Relaxed structures from a DFT study of the reaction O-H* + TiCp(OMe)3 → O-Ti(C5H5)(OMe)2* + MeOH (first ligand exchange) on α-cristobalite SiO2(101) with 4.9 single silanols per nm²

They can include metastable forms, forms that only their symmetry keeps from distorting, and reference structures, such as a clean host or a free molecule. Many lattices were held, and may come from another functional. Learned potentials proposed many of the starting structures, and made any amorphous part.

A slab (7 C, 26 H, 66 O, 32 Si and 1 Ti atoms), relaxed in r2SCAN+rVV10 with the first 40 atoms held:
132
Lattice="12.8567 0 0 -2.0524 12.6918 0 0 0 27.5" pbc="T T F"
H 7.08 2.814 6
H 3.353 5.987 6
H -0.375 9.16 6
H 8.755 12.333 6
H 1.73 0.184 6.474
H 10.859 3.357 6.474
H 7.132 6.53 6.474
H 3.405 9.703 6.474
O 5.86 1.102 7.332
O 2.133 4.275 7.332
O 11.262 7.448 7.332
O 7.535 10.621 7.332
Si 6.589 2.542 7.355
Si 2.862 5.715 7.355
Si -0.866 8.888 7.355
Si 8.264 12.061 7.355
Si 2.254 0.295 7.843
O 9.267 0.518 7.773
Si 11.383 3.467 7.843
O 5.539 3.691 7.773
Si 7.656 6.64 7.843
O 1.812 6.864 7.773
Si 3.929 9.813 7.843
O 10.941 10.037 7.773
O 0 2.816 7.898
O 9.129 5.989 7.898
O 5.402 9.162 7.898
O 1.675 12.335 7.898
Si 5.232 0.017 8.345
O 2.383 1.84 8.29
Si 1.505 3.19 8.345
O 11.512 5.013 8.29
Si 10.634 6.363 8.345
O 7.785 8.186 8.29
Si 6.907 9.536 8.345
O 4.058 11.358 8.29
O 7.806 2.577 8.414
O 4.078 5.75 8.414
O 0.351 8.923 8.414
O 9.481 12.096 8.414
Si 10.774 11.238 8.846
Si 9.111 1.721 8.852
O 10.409 2.681 8.864
Si 5.378 4.89 8.853
O 6.68 5.847 8.866
Si 1.65 8.064 8.852
O 2.953 9.019 8.867
O -0.773 12.186 8.869
O 5.251 0.644 9.838
O 1.529 3.844 9.814
O 10.685 7.013 9.819
O 6.91 10.166 9.834
O 5.188 4.298 10.346
O 1.452 7.477 10.346
O 10.503 10.66 10.33
O 8.967 1.149 10.356
O 0.165 2.112 11.242
O 9.224 5.326 11.19
O 1.773 11.651 11.23
Si 4.617 0.375 11.301
Si 0.895 3.56 11.262
Si 10.009 6.74 11.25
O 5.495 8.513 11.296
Si 6.281 9.931 11.301
O -0.164 4.729 11.618
O 8.983 7.935 11.592
O 3.597 1.575 11.68
O 5.286 11.139 11.68
Si 11.061 10.813 11.837
Si 9.453 1.371 11.887
Si 5.688 4.503 11.875
Si 1.939 7.665 11.879
O -0.331 10.145 11.919
O 7.169 3.899 12.097
O 3.411 7.047 12.101
O 10.926 0.762 12.16
O 5.801 6.07 12.241
O 9.574 2.942 12.256
Si 8.708 4.299 12.339
O 2.044 9.225 12.283
Si 1.177 10.59 12.3
O -1.636 12.363 12.265
O 5.774 0.37 12.43
Si 12.489 1.081 12.383
O 2.074 3.624 12.359
O 11.161 6.741 12.389
Si 4.951 7.436 12.383
O 7.474 9.931 12.397
Si -0.378 5.872 12.746
O 8.389 0.621 12.83
Si 3.368 2.743 12.784
O 4.667 3.711 12.849
O 0.896 6.865 12.83
Si 8.774 9.045 12.754
O 10.064 10.026 12.845
Si 5.09 12.281 12.825
O -0.083 1.747 13.848
O 8.911 5.024 13.793
O 1.239 11.275 13.75
O 5.093 8.04 13.885
H 0.86 1.824 14.085
H 9.814 4.982 14.142
O 2.929 2.151 14.224
O -0.721 5.172 14.181
H 8.661 7.357 14.211
H 5.983 8.284 14.173
O 8.472 8.305 14.172
H -0.365 4.287 14.328
O 5.035 11.684 14.319
H 4.276 11.173 14.646
H 3.474 1.495 14.725
H -1.049 9.764 14.921
Ti 1.503 11.362 15.55
H -1.367 12.338 15.589
O 4.212 0.383 15.721
H 3.605 8.437 15.844
C -0.609 10.251 15.781
O 3.012 10.405 15.827
C -0.776 11.612 16.134
H 5.485 1.931 16.154
C 3.612 9.317 16.492
C 5.171 0.971 16.577
H 6.048 0.322 16.666
H 0.638 8.646 16.683
H 4.652 9.57 16.723
C 0.278 9.666 16.707
C -0.011 11.859 17.301
H 3.083 9.099 17.426
H 4.743 1.148 17.572
C 0.649 10.662 17.651
H 2.142 0.121 17.801
H 1.34 10.533 18.472

A slab (7 C, 26 H, 66 O, 32 Si and 1 Ti atoms), relaxed in r2SCAN+rVV10 with the first 40 atoms held:
132
Lattice="12.8567 0 0 -2.0524 12.6918 0 0 0 27.5" pbc="T T F"
H 7.08 2.814 6
H 3.353 5.987 6
H -0.375 9.16 6
H 8.755 12.333 6
H 1.73 0.184 6.474
H 10.859 3.357 6.474
H 7.132 6.53 6.474
H 3.405 9.703 6.474
O 5.86 1.102 7.332
O 2.133 4.275 7.332
O 11.262 7.448 7.332
O 7.535 10.621 7.332
Si 6.589 2.542 7.355
Si 2.862 5.715 7.355
Si -0.866 8.888 7.355
Si 8.264 12.061 7.355
Si 2.254 0.295 7.843
O 9.267 0.518 7.773
Si 11.383 3.467 7.843
O 5.539 3.691 7.773
Si 7.656 6.64 7.843
O 1.812 6.864 7.773
Si 3.929 9.813 7.843
O 10.941 10.037 7.773
O 0 2.816 7.898
O 9.129 5.989 7.898
O 5.402 9.162 7.898
O 1.675 12.335 7.898
Si 5.232 0.017 8.345
O 2.383 1.84 8.29
Si 1.505 3.19 8.345
O 11.512 5.013 8.29
Si 10.634 6.363 8.345
O 7.785 8.186 8.29
Si 6.907 9.536 8.345
O 4.058 11.358 8.29
O 7.806 2.577 8.414
O 4.078 5.75 8.414
O 0.351 8.923 8.414
O 9.481 12.096 8.414
Si 10.775 11.237 8.848
Si 9.109 1.72 8.855
O 10.408 2.678 8.865
Si 5.378 4.893 8.856
O 6.682 5.848 8.865
Si 1.65 8.065 8.852
O 2.955 9.018 8.867
O -0.774 12.188 8.868
O 5.235 0.639 9.842
O 1.518 3.843 9.813
O 10.676 7.01 9.821
O 6.947 10.172 9.824
O 1.448 7.481 10.346
O 10.518 10.656 10.333
O 8.948 1.15 10.36
O 5.193 4.335 10.364
O 9.228 5.32 11.208
O 5.485 8.504 11.227
Si 4.606 0.393 11.314
O 0.146 2.127 11.255
Si 0.881 3.571 11.264
Si 10.003 6.742 11.254
Si 6.278 9.919 11.263
O 1.759 11.672 11.278
O -0.173 4.749 11.61
O 8.969 7.933 11.592
O 5.266 11.128 11.593
O 3.607 1.606 11.696
Si 11.058 10.82 11.847
Si 9.433 1.359 11.894
Si 5.677 4.538 11.899
Si 1.928 7.682 11.879
O -0.334 10.161 11.963
O 7.156 3.934 12.131
O 3.406 7.075 12.106
O 10.909 0.76 12.153
O 9.535 2.926 12.281
O 5.792 6.104 12.294
O 2.043 9.238 12.285
O -1.652 12.374 12.264
O 5.792 0.389 12.42
Si 12.471 1.089 12.392
O 2.067 3.652 12.35
Si 8.703 4.304 12.364
O 11.155 6.758 12.392
Si 4.943 7.475 12.362
O 7.437 9.921 12.394
Si 1.174 10.606 12.357
Si -0.385 5.885 12.745
Si 8.752 9.05 12.746
O 8.377 0.578 12.836
Si 3.353 2.774 12.799
O 0.891 6.877 12.832
O 10.031 10.04 12.836
Si 5.079 12.238 12.763
O 4.65 3.748 12.863
O 8.93 5.024 13.815
O 5.109 8.201 13.821
O 1.265 11.248 13.814
O -0.127 1.751 13.858
H 0.792 1.718 14.176
O 2.909 2.198 14.236
H 9.838 4.98 14.151
O -0.737 5.183 14.175
H 8.69 7.386 14.237
H 6.008 8.203 14.18
O 8.429 8.314 14.165
H 4.826 10.532 14.15
O 4.943 11.49 14.2
H -0.332 4.326 14.355
H 3.452 1.563 14.766
H 2.612 8.966 15.014
H 10.617 11.471 15.121
H 5.923 1.579 15.235
Ti 1.23 11.621 15.616
O 4.261 0.479 15.725
O -0.452 12.205 15.826
C 2.247 9.48 15.892
H 0.118 8.827 15.996
C -1.795 11.866 16.042
C 5.487 1.065 16.099
H 12.556 0.067 16.343
H 6.199 0.308 16.438
C 0.93 9.413 16.408
H 4.001 10.699 16.507
C 2.979 10.392 16.68
H 10.97 11.105 16.827
H 5.317 1.796 16.897
C 0.858 10.271 17.532
C 2.119 10.885 17.694
H -0.022 10.466 18.128
H 2.372 11.632 18.435

A slab (7 C, 26 H, 66 O, 32 Si and 1 Ti atoms), relaxed in r2SCAN+rVV10 with the first 40 atoms held:
132
Lattice="12.8567 0 0 -2.0524 12.6918 0 0 0 27.5" pbc="T T F"
H 7.08 2.814 6
H 3.353 5.987 6
H -0.375 9.16 6
H 8.755 12.333 6
H 1.73 0.184 6.474
H 10.859 3.357 6.474
H 7.132 6.53 6.474
H 3.405 9.703 6.474
O 5.86 1.102 7.332
O 2.133 4.275 7.332
O 11.262 7.448 7.332
O 7.535 10.621 7.332
Si 6.589 2.542 7.355
Si 2.862 5.715 7.355
Si -0.866 8.888 7.355
Si 8.264 12.061 7.355
Si 2.254 0.294 7.843
O 9.266 0.518 7.774
Si 11.383 3.467 7.843
O 5.539 3.691 7.774
Si 7.656 6.64 7.843
O 1.812 6.864 7.774
Si 3.929 9.813 7.843
O 10.942 10.037 7.774
O 0 2.816 7.898
O 9.129 5.989 7.898
O 5.402 9.162 7.898
O 1.675 12.335 7.898
Si 5.232 0.017 8.345
O 2.383 1.84 8.29
Si 1.505 3.19 8.345
O 11.512 5.013 8.29
Si 10.634 6.363 8.345
O 7.785 8.186 8.29
Si 6.907 9.536 8.345
O 4.058 11.358 8.29
O 7.806 2.577 8.414
O 4.078 5.75 8.414
O 0.351 8.923 8.414
O 9.48 12.096 8.414
Si 10.773 11.238 8.846
Si 9.111 1.72 8.853
O 10.409 2.68 8.864
Si 5.377 4.89 8.853
O 6.68 5.847 8.866
Si 1.65 8.064 8.853
O 2.954 9.019 8.868
O -0.774 12.186 8.87
O 5.254 0.647 9.837
O 1.529 3.843 9.815
O 10.683 7.012 9.82
O 6.912 10.169 9.832
O 5.186 4.298 10.346
O 1.453 7.48 10.347
O 10.503 10.654 10.327
O 8.967 1.147 10.355
O 0.16 2.122 11.25
O 9.226 5.328 11.198
O 1.772 11.657 11.225
Si 4.618 0.38 11.3
Si 0.896 3.566 11.265
Si 10.011 6.743 11.254
O 5.5 8.514 11.295
Si 6.283 9.933 11.3
O -0.155 4.742 11.622
O 8.985 7.938 11.598
O 3.6 1.58 11.68
O 5.285 11.139 11.679
Si 11.064 10.814 11.832
Si 9.454 1.369 11.886
Si 5.69 4.503 11.873
Si 1.944 7.673 11.878
O -0.328 10.145 11.916
O 7.17 3.897 12.092
O 3.415 7.052 12.1
O 10.926 0.758 12.16
O 5.804 6.071 12.237
O -1.631 12.366 12.248
O 9.575 2.94 12.255
Si 8.708 4.296 12.342
O 2.052 9.234 12.278
Si 1.179 10.595 12.296
O 5.774 0.369 12.43
Si 12.489 1.08 12.383
O 2.076 3.627 12.362
O 11.163 6.748 12.392
Si 4.956 7.438 12.382
O 7.477 9.938 12.396
Si -0.373 5.885 12.75
O 8.39 0.62 12.83
Si 3.37 2.746 12.786
O 0.9 6.88 12.835
Si 8.776 9.052 12.755
O 10.067 10.032 12.845
Si 5.091 12.28 12.825
O 4.668 3.715 12.851
O 1.24 11.282 13.746
O 8.907 5.012 13.8
O -0.081 1.727 13.855
O 5.1 8.04 13.884
H 0.861 1.808 14.088
O 2.932 2.153 14.226
H 9.806 4.96 14.157
O -0.715 5.191 14.187
H 8.677 7.377 14.227
H 5.989 8.284 14.172
O 8.471 8.319 14.176
O 5.034 11.683 14.319
H -0.313 4.333 14.364
H 4.276 11.171 14.649
H 3.474 1.494 14.725
H -1.024 9.738 14.905
Ti 1.505 11.354 15.547
H -1.369 12.305 15.595
O 4.2 0.38 15.734
H 3.677 8.457 15.842
C -0.591 10.222 15.771
O 3.02 10.403 15.815
C -0.771 11.58 16.134
H 5.347 1.991 16.277
C 3.633 9.332 16.495
H 6.083 0.397 16.58
C 5.147 0.965 16.605
H 0.67 8.623 16.661
C 0.3 9.64 16.694
H 4.655 9.618 16.764
C -0.01 11.825 17.304
H 3.079 9.089 17.409
H 4.764 0.993 17.633
C 0.661 10.632 17.645
H 2.136 0.084 17.81
H 1.353 10.504 18.467

A slab (7 C, 26 H, 66 O, 32 Si and 1 Ti atoms), relaxed in r2SCAN+rVV10 with the first 40 atoms held:
132
Lattice="12.8567 0 0 -2.0524 12.6918 0 0 0 27.5" pbc="T T F"
H 7.08 2.814 6
H 3.353 5.987 6
H -0.375 9.16 6
H 8.755 12.333 6
H 1.73 0.184 6.474
H 10.859 3.357 6.474
H 7.132 6.53 6.474
H 3.405 9.703 6.474
O 5.86 1.102 7.332
O 2.133 4.275 7.332
O 11.262 7.448 7.332
O 7.535 10.621 7.332
Si 6.589 2.542 7.355
Si 2.862 5.715 7.355
Si -0.866 8.888 7.355
Si 8.264 12.061 7.355
Si 2.254 0.294 7.843
O 9.266 0.518 7.774
Si 11.383 3.467 7.843
O 5.539 3.691 7.774
Si 7.656 6.64 7.843
O 1.812 6.864 7.774
Si 3.929 9.813 7.843
O 10.942 10.037 7.774
O 0 2.816 7.898
O 9.129 5.989 7.898
O 5.402 9.162 7.898
O 1.675 12.335 7.898
Si 5.232 0.017 8.345
O 2.383 1.84 8.29
Si 1.505 3.19 8.345
O 11.512 5.013 8.29
Si 10.634 6.363 8.345
O 7.785 8.186 8.29
Si 6.907 9.536 8.345
O 4.058 11.358 8.29
O 7.806 2.577 8.414
O 4.078 5.75 8.414
O 0.351 8.923 8.414
O 9.48 12.096 8.414
Si 10.774 11.237 8.849
Si 9.109 1.72 8.852
O 10.409 2.678 8.866
Si 5.38 4.892 8.85
O 6.68 5.851 8.865
Si 1.651 8.064 8.857
O 2.953 9.022 8.866
O -0.773 12.187 8.87
O 5.229 0.641 9.83
O 1.548 3.83 9.827
O 10.677 7.025 9.813
O 6.899 10.178 9.829
O 5.215 4.291 10.342
O 10.508 10.661 10.332
O 8.946 1.154 10.358
O 1.474 7.479 10.355
O 0.154 2.129 11.245
O 9.222 5.345 11.19
Si 10.003 6.764 11.247
Si 4.613 0.438 11.304
Si 0.9 3.566 11.275
O 5.456 8.571 11.314
Si 6.264 9.974 11.299
O 1.803 11.705 11.392
O 3.596 1.651 11.63
O -0.149 4.751 11.61
O 8.974 7.954 11.595
O 5.283 11.203 11.664
Si 11.072 10.821 11.839
Si 9.455 1.381 11.88
Si 5.706 4.541 11.866
Si 1.951 7.684 11.893
O -0.318 10.163 11.91
O 10.922 0.759 12.132
O 7.177 3.93 12.143
O 3.421 7.066 12.143
O 9.578 2.952 12.247
O 5.827 6.115 12.184
O -1.631 12.378 12.249
Si 8.726 4.319 12.346
O 2.056 9.245 12.28
O 5.818 0.537 12.374
Si 12.481 1.083 12.372
O 2.048 3.611 12.418
O 11.161 6.762 12.377
Si 4.962 7.466 12.398
O 7.464 9.975 12.387
Si 1.166 10.592 12.391
Si -0.377 5.896 12.736
Si 8.76 9.081 12.741
Si 3.392 2.78 12.778
O 4.66 3.784 12.84
O 0.898 6.881 12.833
O 10.057 10.045 12.838
Si 5.066 12.35 12.791
O 8.412 0.635 12.86
O -0.131 1.748 13.844
O 8.975 5.028 13.801
O 5.18 8.023 13.908
O 1.043 11.125 13.903
H 9.903 5.032 14.09
H 0.788 1.724 14.153
O 3.088 2.105 14.223
O -0.755 5.185 14.159
H 6.101 8.188 14.155
O 8.408 8.352 14.159
O 4.77 11.709 14.235
H -0.361 4.321 14.327
H 8.708 7.439 14.257
H 1.738 11.618 14.376
H 3.728 1.472 14.598
H 8.539 2.416 14.97
H 7.126 3.474 15.193
O 6.813 1.495 15.584
C 7.66 2.609 15.594
O 4.425 -0.001 15.662
Ti 4.233 12.512 15.811
H 0.343 12.549 15.943
H 5.144 9.639 16.135
C 3.304 0.021 16.531
H 7.987 2.835 16.617
H 6.974 11.553 16.577
C 5.03 10.488 16.796
H 3.234 0.993 17.031
C 5.987 11.507 17.017
H 1.321 11.924 17.286
H 2.926 10.282 17.471
C 3.853 10.84 17.484
C 5.402 12.481 17.862
C 4.078 12.077 18.141
H 7.921 0.707 18.193
H 3.356 12.63 18.727
